First-principles data

MoSnLi2O6 (R-3, rhombohedral), under biaxial strain of -1.5% in the (0001) plane; DFT-LDA; volume: 10.0 Å3/atom
CuPt-type In0.5Ga0.5As, under biaxial strain of +2.4% in the (0001) plane; DFT (PBE); volume: 27.9 Å3/atom